Calculated properties

freestanding (100)-oriented HfO2 thin film 6 cation layers thick, cut from the ferroelectric orthorhombic Pca2_1 phase, polar axis c, 1×2 cell, bare, doped with 1 Si for Hf per 51 Å² cell, dopants in the second cation layer by r²SCAN on r²SCAN+rVV10 geometries (remark: the same calculation in r2SCAN+rVV10 missed its lab check; the doped film is only metastable; includes the doped film's leaving its phase with the dopants in the middle) → E_seg(Si) relative to a mid-film site (negative means segregation is preferred) 0.182 eV per Si